Calculated properties

MoAs (space group P-6m2), (11-20) surface, 10.0 Å film by r²SCAN → mean distance to the nearest neighbour 2.529 Å, distance between the film's outermost nuclei 8.974 Å, shortest distance between two atoms 2.484 Å